Relaxed structures from a DFT study of Nb on Si's site at the C core of the basal 30° Shockley partial in SiC (P63mc)

They can include metastable forms and reference structures, such as a clean host or a free molecule. Learned potentials proposed many of the starting structures, and made any amorphous part.

The defect in the dipole's cell (C448NbSi447, charge -1), relaxed in r2SCAN:
896
Lattice="19.1785 -20.1684 -0.681 18.2296 20.1684 0.7312 0 0 12.3107" pbc="T T T"
C 15.43 -0.332 0.046
C 19.057 -2.834 0.146
Si 20.82 -2.199 0.125
C 17.264 -17.957 0.199
Si 20.828 -17.331 0.209
C 20.9 -5.353 0.236
Si 19.107 -4.729 0.219
C 13.766 -2.876 0.229
C 24.433 -2.8 0.181
Si 15.506 -2.222 0.161
Si 26.208 -2.137 0.195
C 15.55 -15.435 0.288
C 20.883 -15.44 0.259
Si 19.11 -14.808 0.265
C 19.139 -12.913 0.293
C 24.499 -12.922 0.324
Si 15.584 -12.29 0.323
Si 20.924 -12.289 0.296
C 15.595 -10.409 0.32
C 20.932 -10.397 0.304
Si 17.37 -9.773 0.299
Si 22.714 -9.762 0.327
C 12.037 -7.903 0.343
C 17.367 -7.882 0.277
C 22.707 -7.86 0.318
Si 15.587 -7.265 0.287
Si 20.919 -7.244 0.281
C 15.574 -5.382 0.253
Si 13.792 -4.766 0.284
Si 24.473 -4.696 0.276
Si 10.299 -2.365 0.289
C 13.805 -12.906 0.362
C 10.257 -10.395 0.422
C 26.288 -10.4 0.391
Si 12.038 -9.779 0.368
Si 10.253 -7.298 0.402
Si 26.285 -7.211 0.395
C 10.254 -5.437 0.396
C 26.281 -5.298 0.359
Si 28.071 -9.766 0.458
C 28.067 -7.854 0.482
Si 8.489 -4.787 0.501
Si 29.895 -4.698 0.547
C 31.673 -5.35 0.601
C 8.499 -2.898 0.557
C 29.939 -2.801 0.606
C 3.206 -2.848 0.675
Si 4.984 -2.227 0.663
Si 31.752 -2.192 0.694
C 5.033 -0.332 0.772
C 31.878 -0.297 0.841
Si 3.3 0.312 0.791
Si 35.415 0.321 0.847
Nb 8.853 0.21 0.915
Si 30.141 0.344 0.912
C 3.416 2.204 0.894
C 30.201 2.242 1.026
Si 7.03 2.801 0.985
Si 33.736 2.845 0.966
C 7.085 4.698 1.02
Si 5.298 5.344 0.981
C 8.876 2.248 1.093
Si 28.479 2.972 1.141
Si 10.705 5.307 1.142
Si 32.016 5.374 1.069
C 10.692 7.22 1.136
Si 7.112 7.863 1.052
C 28.49 4.826 1.161
Si 26.709 5.42 1.238
C 26.708 7.296 1.229
Si 12.475 7.855 1.212
Si 28.487 7.903 1.169
C 12.466 9.757 1.221
Si 24.927 10.398 1.225
C 24.928 12.278 1.22
C 25 2.252 1.313
Si 12.54 2.796 1.34
C 12.504 4.693 1.256
C 23.183 4.753 1.319
Si 16.076 5.348 1.326
Si 21.404 5.372 1.34
C 16.053 7.246 1.285
C 21.384 7.264 1.308
Si 17.828 7.875 1.305
Si 23.154 7.896 1.283
C 17.818 9.765 1.294
C 23.149 9.775 1.265
Si 14.25 10.39 1.265
Si 19.597 10.398 1.294
C 14.253 12.292 1.286
C 19.603 12.291 1.303
Si 12.473 12.923 1.253
Si 17.828 12.915 1.312
Si 23.157 12.904 1.27
C 17.85 14.804 1.346
C 23.168 14.782 1.303
Si 16.08 15.438 1.345
Si 21.406 15.428 1.343
Si 25.074 0.353 1.435
C 14.357 2.193 1.405
C 19.71 2.216 1.422
Si 17.919 2.836 1.42
Si 23.224 2.865 1.368
C 17.867 4.726 1.355
C 16.128 17.333 1.407
Si 17.917 17.963 1.427
C 23.345 -0.297 1.522
Si 14.492 0.295 1.548
Si 19.807 0.32 1.528
C 17.992 19.859 1.509
C 12.751 -0.355 1.589
C 18.06 -0.32 1.565
C 19.923 -17.958 1.733
Si 18.162 -17.328 1.747
C 16.396 -2.845 1.712
C 21.733 -2.822 1.687
Si 18.15 -2.209 1.672
Si 23.502 -2.181 1.684
C 18.212 -15.438 1.799
Si 16.444 -14.805 1.826
Si 21.787 -14.81 1.808
C 21.816 -12.912 1.835
Si 18.25 -12.289 1.836
C 18.26 -10.402 1.838
Si 20.038 -9.767 1.839
C 14.703 -7.89 1.836
C 20.032 -7.872 1.822
Si 18.248 -7.252 1.81
C 12.917 -5.404 1.843
C 18.228 -5.365 1.77
C 23.583 -5.334 1.817
Si 16.441 -4.738 1.777
Si 21.783 -4.717 1.77
C 27.207 -2.721 1.815
Si 12.853 -2.245 1.752
C 16.47 -12.913 1.854
Si 12.924 -12.275 1.911
Si 23.605 -12.292 1.86
C 12.929 -10.4 1.901
C 23.61 -10.394 1.874
Si 14.706 -9.775 1.861
Si 25.394 -9.759 1.92
C 25.388 -7.846 1.923
Si 12.924 -7.276 1.868
Si 23.598 -7.23 1.862
Si 11.142 -4.792 1.904
Si 27.191 -4.654 1.905
C 11.128 -2.922 1.865
Si 9.365 -9.773 1.97
C 9.363 -7.9 1.954
Si 7.59 -7.275 2.019
Si 28.966 -7.223 2.038
C 7.594 -5.402 2.044
C 28.976 -5.317 2.054
Si 5.827 -4.763 2.109
Si 29.051 -2.159 2.146
Si 32.581 -4.722 2.164
C 5.835 -2.881 2.174
C 32.63 -2.825 2.233
Si 7.604 -2.279 2.154
Si 2.342 -2.209 2.231
Si 34.429 -2.201 2.274
C 2.406 -0.313 2.316
Si 0.657 0.319 2.331
Si 5.905 0.3 2.331
Si 27.635 0.55 2.347
C 7.564 -0.425 2.366
C 34.515 -0.306 2.374
Si 32.759 0.329 2.407
C 29.273 -0.293 2.457
C 6.097 2.187 2.481
C 32.842 2.219 2.5
Si 4.326 2.832 2.455
C 4.385 4.723 2.503
Si 31.09 2.861 2.568
C 31.124 4.749 2.614
Si 8.004 5.319 2.585
C 8.008 7.23 2.598
C 27.62 2.369 2.704
Si 9.82 2.787 2.692
C 9.804 4.688 2.666
Si 29.369 5.418 2.693
C 29.376 7.294 2.7
Si 9.795 7.854 2.667
C 9.788 9.76 2.687
Si 25.852 2.918 2.823
C 25.828 4.791 2.796
Si 13.394 5.33 2.806
Si 24.054 5.397 2.842
C 13.375 7.235 2.767
C 18.721 7.255 2.85
C 24.043 7.281 2.819
Si 15.154 7.866 2.813
Si 20.493 7.884 2.845
Si 25.818 7.904 2.775
C 15.145 9.76 2.81
C 20.486 9.769 2.83
C 25.816 9.776 2.756
Si 11.571 10.394 2.751
Si 16.926 10.394 2.831
Si 22.262 10.402 2.81
C 11.57 12.302 2.777
C 16.931 12.291 2.846
C 22.266 12.288 2.813
Si 15.153 12.916 2.835
Si 20.495 12.914 2.843
C 11.637 2.173 2.877
C 22.359 2.23 2.926
Si 15.237 2.821 2.943
Si 20.578 2.847 2.947
C 15.191 4.714 2.866
C 20.528 4.736 2.89
Si 18.745 5.36 2.887
C 15.177 14.808 2.868
C 20.514 14.8 2.877
Si 18.748 15.435 2.895
C 10.117 -0.461 3.018
C 26.055 -0.247 2.988
Si 22.447 0.335 3.041
C 17.039 2.207 2.968
C 18.789 17.329 2.956
C 15.389 -0.33 3.116
C 20.703 -0.311 3.084
Si 11.785 0.265 3.079
Si 17.14 0.31 3.08
C 19.053 -2.834 3.225
Si 15.484 -2.218 3.237
Si 20.815 -2.199 3.204
C 17.265 -17.956 3.277
Si 20.827 -17.329 3.287
C 20.882 -15.439 3.337
Si 19.11 -14.807 3.343
C 15.562 -5.374 3.33
C 20.898 -5.353 3.315
Si 19.105 -4.728 3.297
C 13.737 -2.858 3.304
C 24.45 -2.787 3.257
Si 26.236 -2.117 3.279
C 15.55 -15.434 3.365
C 13.806 -12.905 3.439
C 19.139 -12.912 3.371
C 24.499 -12.922 3.402
Si 15.584 -12.287 3.4
Si 20.924 -12.288 3.374
C 15.593 -10.404 3.397
C 20.932 -10.397 3.382
Si 12.037 -9.771 3.445
Si 17.368 -9.77 3.376
Si 22.714 -9.762 3.405
C 12.034 -7.892 3.42
C 17.362 -7.879 3.354
C 22.706 -7.861 3.396
Si 15.581 -7.257 3.365
Si 20.918 -7.244 3.359
C 26.283 -5.298 3.435
Si 13.779 -4.748 3.363
Si 24.48 -4.689 3.353
Si 10.22 -2.269 3.399
C 10.257 -10.39 3.5
C 26.288 -10.4 3.47
Si 28.071 -9.766 3.536
Si 10.256 -7.276 3.476
Si 26.286 -7.21 3.472
C 10.254 -5.407 3.468
C 28.067 -7.853 3.559
Si 8.484 -4.781 3.578
Si 29.893 -4.7 3.629
C 8.478 -2.917 3.638
C 31.672 -5.35 3.679
C 29.935 -2.803 3.696
Si 4.988 -2.219 3.742
C 3.21 -2.846 3.754
Si 31.747 -2.187 3.779
C 5.026 -0.323 3.854
C 31.858 -0.293 3.938
Si 8.647 0.249 3.862
Si 3.296 0.316 3.874
Si 35.417 0.321 3.925
Si 30.101 0.352 4.008
C 3.412 2.208 3.971
Si 33.736 2.846 4.043
C 8.834 2.14 4.126
C 30.203 2.24 4.111
Si 7.043 2.795 4.056
C 7.084 4.695 4.095
Si 5.3 5.342 4.059
Si 32.017 5.375 4.147
Si 7.111 7.863 4.131
Si 28.474 2.928 4.228
C 28.485 4.802 4.243
Si 10.706 5.315 4.23
C 10.693 7.227 4.219
Si 28.487 7.908 4.247
C 12.504 4.696 4.339
Si 26.712 5.416 4.316
C 26.71 7.294 4.307
Si 12.476 7.857 4.292
C 12.467 9.758 4.299
C 23.15 9.776 4.343
Si 14.25 10.391 4.343
Si 24.927 10.402 4.302
C 24.929 12.282 4.297
Si 12.473 12.924 4.331
Si 23.158 12.908 4.349
C 24.999 2.262 4.387
Si 12.534 2.794 4.427
Si 23.225 2.866 4.443
C 17.865 4.725 4.433
C 23.183 4.754 4.396
Si 16.075 5.347 4.405
Si 21.405 5.373 4.416
C 16.052 7.246 4.363
C 21.385 7.265 4.386
Si 17.827 7.875 4.382
Si 23.154 7.897 4.36
C 17.818 9.765 4.372
Si 19.597 10.398 4.372
C 14.253 12.293 4.364
C 19.602 12.291 4.381
Si 17.828 12.915 4.391
C 17.851 14.804 4.424
C 23.171 14.788 4.383
Si 16.08 15.438 4.423
Si 21.409 15.431 4.421
Si 25.114 0.37 4.495
C 14.351 2.194 4.487
C 19.706 2.215 4.5
Si 17.915 2.834 4.498
C 16.129 17.333 4.485
Si 17.919 17.964 4.506
C 18.044 -0.321 4.638
C 23.366 -0.289 4.581
Si 14.456 0.295 4.632
Si 19.797 0.319 4.603
C 17.994 19.859 4.589
Si 18.141 -2.209 4.747
C 12.711 -0.341 4.681
C 19.925 -17.958 4.812
Si 18.163 -17.329 4.826
C 18.223 -5.364 4.847
Si 21.785 -4.716 4.845
C 16.384 -2.843 4.786
C 21.737 -2.82 4.761
Si 12.822 -2.226 4.836
Si 23.506 -2.174 4.756
C 18.212 -15.439 4.877
Si 16.444 -14.805 4.904
Si 21.788 -14.812 4.886
C 16.469 -12.913 4.931
C 21.816 -12.913 4.912
Si 18.25 -12.289 4.913
Si 23.605 -12.293 4.937
C 18.259 -10.401 4.916
Si 14.703 -9.77 4.938
Si 20.038 -9.767 4.916
C 14.698 -7.884 4.913
C 20.03 -7.871 4.899
Si 12.918 -7.264 4.946
Si 18.245 -7.251 4.887
Si 23.598 -7.23 4.938
C 12.904 -5.388 4.921
C 23.584 -5.334 4.891
Si 16.435 -4.735 4.853
C 27.198 -2.731 4.897
Si 12.924 -12.273 4.987
C 12.928 -10.397 4.977
C 23.61 -10.394 4.952
Si 9.367 -9.767 5.046
Si 25.394 -9.758 4.998
C 9.366 -7.889 5.028
C 25.389 -7.846 5.001
Si 11.127 -4.757 4.987
Si 27.189 -4.657 4.983
C 11.091 -2.883 4.961
Si 7.591 -7.271 5.097
Si 28.965 -7.225 5.117
C 7.596 -5.401 5.123
C 28.973 -5.321 5.133
Si 5.837 -4.748 5.187
Si 32.582 -4.723 5.241
Si 7.637 -2.239 5.216
Si 29.022 -2.148 5.225
C 5.857 -2.86 5.253
C 32.635 -2.828 5.308
Si 2.348 -2.208 5.31
Si 34.431 -2.201 5.351
C 7.684 -0.352 5.354
C 2.413 -0.312 5.402
C 34.523 -0.306 5.45
Si 0.662 0.319 5.413
Si 5.963 0.296 5.394
C 29.161 -0.263 5.517
Si 32.771 0.331 5.477
Si 4.335 2.827 5.53
C 6.103 2.187 5.553
C 32.846 2.22 5.577
Si 31.095 2.863 5.642
C 4.386 4.721 5.58
Si 9.792 2.727 5.733
C 9.795 4.657 5.728
C 31.125 4.751 5.691
Si 8.004 5.311 5.659
C 8.008 7.226 5.675
Si 9.793 7.853 5.746
C 27.591 2.372 5.777
Si 29.371 5.421 5.761
C 13.376 7.232 5.846
C 29.378 7.296 5.774
C 9.787 9.76 5.766
C 25.817 9.779 5.832
Si 11.57 10.394 5.829
Si 25.837 2.929 5.897
C 15.191 4.712 5.946
C 25.822 4.798 5.875
Si 13.393 5.326 5.886
Si 24.051 5.401 5.919
C 18.722 7.255 5.927
C 24.043 7.284 5.896
Si 15.154 7.865 5.891
Si 20.494 7.884 5.923
Si 25.818 7.906 5.851
C 15.144 9.76 5.888
C 20.486 9.77 5.908
Si 16.926 10.394 5.909
Si 22.263 10.403 5.887
C 11.569 12.302 5.855
C 16.931 12.291 5.924
C 22.267 12.29 5.891
Si 15.153 12.915 5.913
Si 20.496 12.915 5.921
C 15.178 14.807 5.946
C 25.949 -0.285 6.044
C 11.629 2.164 5.957
C 17.037 2.206 6.047
C 22.363 2.23 6.002
Si 15.234 2.818 6.022
Si 20.58 2.847 6.023
C 20.53 4.736 5.966
Si 18.746 5.36 5.963
C 20.516 14.802 5.956
Si 18.749 15.436 5.973
C 18.792 17.33 6.035
Si 22.459 0.335 6.107
Si 27.59 0.554 6.141
C 15.378 -0.331 6.194
C 20.711 -0.312 6.154
Si 11.784 0.263 6.23
Si 17.132 0.309 6.157
C 19.055 -2.834 6.297
C 24.433 -2.8 6.336
Si 15.476 -2.219 6.314
Si 20.818 -2.199 6.277
C 17.265 -17.957 6.356
Si 20.834 -17.333 6.364
C 15.55 -15.435 6.443
C 20.885 -15.442 6.414
Si 19.112 -14.809 6.421
C 19.14 -12.913 6.448
C 17.361 -7.879 6.432
Si 15.58 -7.257 6.442
Si 20.919 -7.243 6.436
C 15.56 -5.374 6.408
C 20.899 -5.353 6.391
Si 13.774 -4.747 6.439
Si 19.106 -4.728 6.372
Si 24.474 -4.696 6.431
C 13.727 -2.858 6.381
Si 26.208 -2.137 6.35
C 13.805 -12.905 6.516
C 24.499 -12.923 6.479
Si 15.584 -12.287 6.477
Si 20.925 -12.289 6.451
C 15.592 -10.404 6.473
C 20.932 -10.398 6.459
C 26.288 -10.402 6.547
Si 12.037 -9.771 6.522
Si 17.368 -9.771 6.454
Si 22.714 -9.762 6.483
C 12.033 -7.89 6.497
C 22.707 -7.86 6.473
C 26.281 -5.299 6.515
C 10.258 -10.392 6.575
Si 28.071 -9.766 6.614
C 28.067 -7.853 6.637
Si 10.256 -7.27 6.553
Si 26.285 -7.21 6.551
C 10.254 -5.398 6.552
Si 10.232 -2.252 6.559
C 10.223 -0.467 6.566
Si 8.483 -4.771 6.655
Si 29.895 -4.698 6.702
C 8.478 -2.904 6.72
C 31.672 -5.35 6.757
C 3.22 -2.843 6.832
C 29.939 -2.801 6.761
Si 5.006 -2.219 6.82
Si 31.752 -2.192 6.85
C 5.081 -0.325 6.93
Si 8.662 0.255 6.913
C 31.877 -0.297 6.997
Si 3.33 0.311 6.951
Si 35.416 0.321 7.004
C 3.423 2.203 7.049
Si 30.14 0.344 7.068
Si 7.044 2.795 7.127
Si 33.737 2.845 7.121
Si 5.301 5.341 7.136
C 8.82 2.143 7.197
C 30.2 2.242 7.182
C 7.081 4.695 7.173
Si 32.016 5.375 7.224
Si 7.111 7.86 7.208
Si 28.479 2.972 7.296
C 28.49 4.827 7.316
Si 10.698 5.293 7.296
C 10.691 7.213 7.293
Si 28.488 7.905 7.323
C 12.501 4.684 7.419
Si 26.71 5.421 7.393
C 16.054 7.246 7.44
C 26.709 7.297 7.384
Si 12.473 7.852 7.369
Si 23.154 7.897 7.438
C 12.465 9.755 7.377
C 17.818 9.765 7.45
C 23.15 9.775 7.42
Si 14.249 10.39 7.421
Si 19.597 10.399 7.449
Si 24.927 10.401 7.379
C 14.253 12.291 7.442
C 24.928 12.28 7.373
Si 12.472 12.923 7.408
Si 23.16 12.911 7.425
C 25 2.252 7.468
Si 12.525 2.777 7.502
Si 23.224 2.865 7.522
C 17.868 4.726 7.509
C 23.183 4.753 7.474
Si 16.078 5.348 7.48
Si 21.405 5.372 7.494
C 21.385 7.264 7.463
Si 17.828 7.875 7.46
C 19.603 12.292 7.458
Si 17.828 12.915 7.468
C 17.851 14.804 7.502
C 23.175 14.794 7.459
Si 16.08 15.438 7.5
Si 21.413 15.433 7.499
Si 25.074 0.353 7.589
C 14.352 2.188 7.569
C 19.711 2.216 7.575
Si 17.92 2.835 7.572
C 16.129 17.334 7.563
Si 17.919 17.964 7.584
C 18.06 -0.322 7.704
C 23.345 -0.297 7.675
Si 14.483 0.288 7.734
Si 19.807 0.32 7.674
C 17.994 19.859 7.669
C 21.733 -2.823 7.84
Si 18.148 -2.21 7.819
Si 23.502 -2.181 7.838
C 12.75 -0.362 7.813
C 19.929 -17.959 7.889
Si 18.165 -17.329 7.903
C 18.227 -5.365 7.922
Si 16.44 -4.739 7.927
Si 21.783 -4.718 7.924
C 16.394 -2.847 7.855
Si 12.842 -2.24 7.932
C 18.213 -15.44 7.954
Si 16.445 -14.806 7.981
Si 21.79 -14.814 7.963
C 16.47 -12.914 8.008
C 21.817 -12.915 7.99
Si 18.251 -12.29 7.99
Si 23.606 -12.294 8.015
C 18.26 -10.402 7.992
C 23.61 -10.395 8.029
Si 14.704 -9.774 8.015
Si 20.039 -9.768 7.993
C 14.701 -7.889 7.991
C 20.032 -7.872 7.976
Si 12.92 -7.273 8.024
Si 18.248 -7.252 7.964
Si 23.598 -7.23 8.017
C 12.91 -5.399 8.001
C 23.583 -5.334 7.972
C 27.207 -2.721 7.971
Si 12.924 -12.275 8.064
C 12.929 -10.4 8.053
Si 9.365 -9.774 8.12
Si 25.394 -9.76 8.075
C 9.363 -7.901 8.099
C 25.388 -7.847 8.079
Si 11.133 -4.78 8.083
Si 27.191 -4.654 8.06
C 11.106 -2.905 8.092
Si 7.591 -7.276 8.172
Si 28.966 -7.223 8.194
C 7.596 -5.407 8.199
C 28.975 -5.317 8.21
Si 5.84 -4.75 8.267
Si 32.581 -4.722 8.32
C 5.866 -2.86 8.339
Si 7.652 -2.247 8.297
Si 29.051 -2.159 8.301
C 32.629 -2.825 8.388
Si 2.351 -2.208 8.385
Si 34.428 -2.201 8.429
C 7.743 -0.355 8.448
C 2.424 -0.313 8.471
C 34.514 -0.306 8.53
Si 0.669 0.318 8.486
Si 5.999 0.29 8.489
Si 27.634 0.55 8.502
C 29.272 -0.293 8.612
Si 32.758 0.329 8.563
C 6.113 2.183 8.636
Si 4.341 2.823 8.609
C 32.842 2.219 8.655
Si 31.09 2.861 8.723
C 4.389 4.717 8.659
Si 8.002 5.307 8.734
Si 9.78 2.717 8.799
C 9.793 4.646 8.805
C 31.124 4.749 8.769
Si 29.369 5.418 8.847
C 8.008 7.223 8.754
Si 9.794 7.849 8.82
C 9.787 9.757 8.843
C 27.62 2.369 8.859
C 13.377 7.232 8.921
C 29.376 7.294 8.854
Si 25.818 7.904 8.929
C 25.816 9.776 8.91
Si 11.57 10.393 8.906
C 11.569 12.302 8.932
C 11.612 2.125 9.039
Si 25.852 2.918 8.978
C 15.196 4.714 9.02
C 20.529 4.736 9.044
C 25.827 4.79 8.95
Si 13.397 5.326 8.956
Si 18.746 5.36 9.041
Si 24.054 5.397 8.997
C 18.722 7.255 9.005
C 24.043 7.281 8.974
Si 15.155 7.865 8.968
Si 20.494 7.884 9
C 15.144 9.759 8.965
C 20.486 9.77 8.985
Si 16.926 10.394 8.986
Si 22.263 10.403 8.964
C 16.931 12.291 9.001
C 22.268 12.29 8.967
Si 15.152 12.915 8.99
Si 20.496 12.915 8.997
C 15.177 14.808 9.023
C 20.517 14.802 9.032
Si 18.75 15.436 9.05
C 26.054 -0.247 9.143
C 17.05 2.207 9.122
C 22.36 2.23 9.08
Si 15.246 2.821 9.093
Si 20.58 2.847 9.101
C 18.794 17.33 9.111
C 20.704 -0.311 9.234
Si 17.171 0.31 9.228
Si 22.448 0.335 9.193
C 15.445 -0.336 9.262
C 17.266 -17.957 9.431
Si 20.834 -17.333 9.442
C 19.054 -2.835 9.375
C 24.449 -2.787 9.412
Si 15.506 -2.224 9.388
Si 20.816 -2.199 9.356
Si 26.236 -2.117 9.434
Si 11.805 0.222 9.359
C 15.551 -15.435 9.519
C 20.885 -15.442 9.492
Si 19.112 -14.809 9.498
C 19.14 -12.914 9.525
Si 20.925 -12.29 9.529
C 15.595 -10.408 9.549
C 20.932 -10.398 9.537
Si 17.37 -9.774 9.531
C 17.367 -7.883 9.509
Si 15.587 -7.265 9.52
Si 20.919 -7.244 9.514
C 15.574 -5.383 9.484
C 20.898 -5.354 9.469
Si 13.793 -4.767 9.515
Si 19.106 -4.729 9.45
Si 24.479 -4.689 9.508
C 13.768 -2.881 9.453
C 13.806 -12.906 9.593
C 24.5 -12.924 9.557
Si 15.585 -12.29 9.554
C 26.288 -10.402 9.625
Si 12.038 -9.78 9.599
Si 22.714 -9.763 9.56
C 12.037 -7.904 9.575
C 22.706 -7.862 9.551
Si 10.253 -7.301 9.627
Si 26.285 -7.211 9.627
C 10.25 -5.445 9.626
C 26.283 -5.299 9.591
C 10.257 -10.393 9.652
Si 28.071 -9.767 9.69
C 28.067 -7.854 9.714
Si 8.484 -4.801 9.733
Si 10.257 -2.356 9.698
C 31.672 -5.35 9.835
Si 29.893 -4.7 9.784
C 8.486 -2.934 9.801
C 3.216 -2.845 9.909
C 29.935 -2.803 9.851
Si 4.999 -2.222 9.897
Si 31.746 -2.187 9.934
C 5.072 -0.326 10.005
Si 3.325 0.311 10.025
C 31.857 -0.293 10.093
Si 8.616 0.23 10.055
Si 35.418 0.321 10.078
C 3.424 2.203 10.128
Si 30.1 0.352 10.163
Si 7.044 2.792 10.21
Si 33.737 2.846 10.197
Si 5.301 5.34 10.214
C 10.263 -0.551 10.254
C 8.825 2.124 10.288
C 30.203 2.24 10.266
C 7.085 4.691 10.253
Si 32.017 5.374 10.301
Si 7.112 7.86 10.285
Si 28.473 2.928 10.383
C 28.485 4.802 10.398
Si 10.704 5.298 10.364
C 10.693 7.215 10.368
Si 12.475 7.853 10.444
Si 28.487 7.905 10.401
C 24.999 2.261 10.542
C 12.506 4.684 10.486
Si 26.711 5.415 10.471
C 16.054 7.246 10.518
C 21.384 7.264 10.541
C 26.709 7.293 10.462
Si 17.828 7.875 10.537
Si 23.154 7.897 10.515
C 12.465 9.756 10.454
C 17.818 9.765 10.527
C 23.15 9.775 10.497
Si 14.249 10.39 10.498
Si 19.597 10.398 10.526
Si 24.927 10.4 10.457
C 14.253 12.292 10.519
C 19.603 12.292 10.535
C 24.93 12.28 10.452
Si 12.472 12.923 10.486
Si 17.828 12.915 10.545
Si 23.16 12.908 10.501
C 23.173 14.788 10.535
Si 25.113 0.37 10.65
C 14.37 2.189 10.637
Si 12.543 2.782 10.563
Si 23.225 2.866 10.598
C 17.868 4.726 10.588
C 23.183 4.753 10.551
Si 16.078 5.348 10.558
Si 21.405 5.373 10.572
C 17.851 14.804 10.578
Si 16.081 15.438 10.577
Si 21.411 15.431 10.576
C 16.129 17.333 10.639
C 23.364 -0.288 10.737
C 19.712 2.216 10.655
Si 17.922 2.836 10.652
Si 17.919 17.963 10.659
C 17.996 19.859 10.74
C 12.88 -0.375 10.828
C 18.065 -0.32 10.794
Si 14.562 0.292 10.777
Si 19.809 0.32 10.759
C 16.401 -2.848 10.94
C 21.735 -2.82 10.916
Si 18.153 -2.209 10.902
Si 23.506 -2.173 10.911
C 19.926 -17.959 10.966
Si 18.163 -17.329 10.98
C 18.212 -15.44 11.032
Si 21.789 -14.813 11.041
Si 18.249 -7.254 11.042
C 18.23 -5.367 11.002
C 23.584 -5.334 11.046
Si 16.444 -4.741 11.008
Si 21.784 -4.716 11.001
Si 12.887 -2.274 10.99
Si 16.444 -14.806 11.059
C 16.47 -12.914 11.086
C 21.817 -12.914 11.067
Si 12.924 -12.277 11.142
Si 18.251 -12.29 11.068
Si 23.606 -12.293 11.092
C 12.931 -10.403 11.132
C 18.26 -10.403 11.07
C 23.61 -10.395 11.107
Si 14.71 -9.782 11.093
Si 20.039 -9.768 11.071
C 14.713 -7.903 11.069
C 20.033 -7.873 11.055
Si 12.936 -7.298 11.101
Si 23.598 -7.23 11.093
C 12.941 -5.439 11.077
Si 11.165 -4.869 11.142
Si 27.189 -4.657 11.138
C 11.19 -3.055 11.118
C 27.198 -2.731 11.052
Si 9.365 -9.777 11.201
Si 25.394 -9.759 11.153
C 9.363 -7.905 11.184
C 25.389 -7.846 11.156
Si 7.591 -7.279 11.254
Si 28.965 -7.225 11.271
C 7.594 -5.407 11.282
C 28.973 -5.321 11.288
Si 5.83 -4.761 11.345
Si 32.582 -4.723 11.396
C 5.844 -2.878 11.415
Si 7.617 -2.276 11.363
Si 29.022 -2.148 11.38
C 32.635 -2.828 11.463
Si 2.345 -2.209 11.461
Si 34.431 -2.201 11.505
C 7.659 -0.415 11.519
C 2.413 -0.314 11.544
C 34.523 -0.306 11.603
Si 0.661 0.318 11.562
Si 5.962 0.284 11.584
Si 32.771 0.331 11.631
C 29.161 -0.263 11.673
C 6.113 2.18 11.72
C 32.846 2.22 11.732
Si 4.337 2.824 11.689
C 4.389 4.718 11.737
Si 31.095 2.863 11.797
C 31.125 4.751 11.846
Si 8.004 5.311 11.811
C 8.009 7.224 11.831
C 10.347 -0.607 11.905
C 27.591 2.372 11.933
Si 9.819 2.749 11.866
C 9.802 4.663 11.878
Si 29.37 5.42 11.917
C 29.377 7.295 11.929
Si 9.795 7.851 11.897
C 9.787 9.758 11.92
C 25.822 4.797 12.03
Si 13.396 5.327 12.033
C 13.376 7.232 11.998
Si 15.155 7.865 12.046
Si 25.817 7.903 12.006
C 15.144 9.76 12.043
C 25.815 9.774 11.988
Si 11.57 10.393 11.984
Si 22.263 10.401 12.042
C 11.569 12.302 12.01
C 22.267 12.288 12.044
C 11.653 2.148 12.103
Si 25.837 2.929 12.053
C 15.194 4.715 12.099
C 20.53 4.736 12.123
Si 18.746 5.36 12.12
Si 24.051 5.4 12.075
C 18.722 7.255 12.083
C 24.041 7.283 12.052
Si 20.494 7.884 12.078
C 20.486 9.769 12.063
Si 16.926 10.394 12.064
C 16.932 12.291 12.079
Si 15.153 12.915 12.068
Si 20.496 12.914 12.075
C 15.178 14.807 12.1
C 20.514 14.8 12.108
Si 18.748 15.436 12.127
C 25.948 -0.284 12.199
C 17.047 2.207 12.201
C 22.363 2.23 12.159
Si 15.244 2.822 12.172
Si 20.581 2.847 12.18
C 18.79 17.33 12.188
C 20.713 -0.311 12.315
Si 11.921 0.24 12.286
Si 17.165 0.311 12.318
Si 22.46 0.336 12.265
Si 27.589 0.554 12.297
